Formula; Functional; Remark; Allen-Feldman thermal conductivity at 300 K [W/(m K)]; Thermal diffusivity at 300 K [mm²/s]
a-Se-Te-Sb (34 at.% Te and 31 at.% Sb, balance Se); r2SCAN+rVV10; "a learned potential made the glass; this method failed its lab check; its conductivities tend to be low"; 0.161; 0.130
amorphous Ge44Se44Te12; r2SCAN+rVV10; "a learned potential made the glass; this method failed its lab check; its conductivities tend to be low"; 0.174; 0.125
a-SiMgON (34.5 at.% Si, 8.1 at.% Mg, 17.8 at.% O and 39.6 at.% N); r2SCAN+rVV10; "a learned potential made the glass; this method failed its lab check; its conductivities tend to be low"; 1.26; 0.591
a-Se-Ge (8 at.% Ge, balance Se); r2SCAN+rVV10; "a learned potential made the glass; this method failed its lab check; its conductivities tend to be low"; 0.130; 0.103